Computed values

| Crystal | Space group | System | Functional | Remark | Result |
|---|---|---|---|---|---|
| boron in place of an tungsten atom in amorphous W39Si23N38 | - | mean value over the sites sampled | DFT-r2SCAN | a learned potential made the glass | Bader charge of B 0.10 e; Bader volume of B 8.8 Å³; magnetic moment of B 0 μB; distance from B to its nearest atom 1.50 Å |
| bare Si(111), with adatoms and rest atoms (2×2) | - | B atom (in BCl2; bonded to 2 Cl, and to Si of the surface) of reacted BCl3 (split into BCl2 (on Si) and Cl (on Si)), coverage 0.65 per nm² | r²SCAN on r²SCAN+rVV10 geometries | the real surface's full reconstruction is left out; other products may be lower; less sure, as electrons probably drifted into a level that the hole pulls down | Bader charge of B (with the core hole, counting its charge) -0.19 e; adsorbate's gain of Bader electrons with the core hole (which overstates the charge transfer) 0.81 |
| amorphous Ru80P20 with one added B atom | - | geometry-optimized from the largest cavities, site average | DFT-r2SCAN | a learned potential made the glass | Bader charge of B (at the easiest hop's saddle) 0.03 e; Bader volume of B (at the easiest hop's saddle) 6.9 Å³; magnetic moment of B (at the easiest hop's saddle) 0 μB; distance from B to its nearest atom (at the easiest hop's saddle) 2.02 Å |
| h-BN | - | defect pair of N-site O and B-site Si, defect charge -2, lattice constants taken from experiment | DFT-r2SCAN | - | Bader charge of B (one atom 2.9 Å from the defect's centre) 2.29 e; Bader charge of N (one atom 3.0 Å from the defect's centre) -2.22 e; Bader charge of B (one atom 3.0 Å from the defect's centre) 1.58 e; Bader charge of B (one atom 3.1 Å from the defect's centre) 2.20 e; Bader charge of N (one atom 3.2 Å from the defect's centre) -2.20 e; Bader charge of B (one atom 3.3 Å from the defect's centre) 2.21 e |
| V | Im-3m, #229 | B in an interstitial position, most stable position, B coordination: 6 V | DFT-r2SCAN | run without spin, though r2SCAN would give the crystal moments | Bader charge of B -1.62 e; Bader volume of B 11.4 Å³ |